DFT results

PET-OMat-S (machine-learned potential) run on spinel Sn3N4 (Fd-3m) finished: mean atomic volume = 13.6 Å^3/atom
PBE0@PBE run on Hf3ZrO8 (P-4m2), -1.6% biaxial strain in the (100) plane finished: computed E_g (direct) = 7.003 eV
PBEsol run on Ga5AlN6 (P3m1), +0.8% biaxial strain in the (0001) plane finished: strain-induced change in total energy = 1.833 meV/atom, mean in-plane stress σ_∥ (positive = tensile) = 3.375 GPa
PBE run on Ti2IrNiSi2 (P21/m, monoclinic), uniaxial strain ε = +0.75% along [001] finished: mean atomic volume = 14.0 Å^3/atom
PBEsol run on AgIn2Sn2 (I4mm), -1.5% biaxial strain in the (001) plane finished: near-Fermi-level density of states (DOS, window half-width ≈ 0.2 eV) = 0.455 states/eV per atom
LDA run on In3AlO6 (R3), +1.6% biaxial strain in the (0001) plane, other dimensions held finished: mean in-plane stress σ_∥ (positive = tensile) = 7.573 GPa
LDA run on Pt4GeSi3 (Pm, monoclinic), uniaxial strain ε = +1% along [100] finished: mean atomic volume = 15.1 Å^3/atom
EAM (force field) run on WTaCo6 (P-6m2, hexagonal) finished: softest optical mode frequency at q = 0 (negative if unstable) = 41.42 cm^-1
PBEsol run on CaGe2 (P63mc), +1% biaxial strain in the (0001) plane finished: near-Fermi-level density of states (DOS, window half-width ≈ 0.2 eV) = 0.127 states/eV per atom, strain-induced change in total energy = 1.507 meV/atom, mean in-plane stress σ_∥ (positive = tensile) = 1.149 GPa
rigid-ion Morse (force field) run on Al2TiO5 (Cmc21, orthorhombic) finished: mean atomic volume = 10.1 Å^3/atom
WC run on GaBPAs (P3m1, trigonal), -2.4% biaxial strain parallel to (0001) finished: near-Fermi-level density of states (DOS, window half-width ≈ 0.2 eV) = 0.129 states/eV per atom
PBEsol run on BaMg2S3 (Cmcm) (remark: doubtful) finished: direction-averaged hole mass m_h (harmonic mean) = 1.642 m_0